intermetallic Nb<sub>6</sub>MoMn (I4/mmm); DFT (r2SCAN); V/N: 17.0 Å³ per atom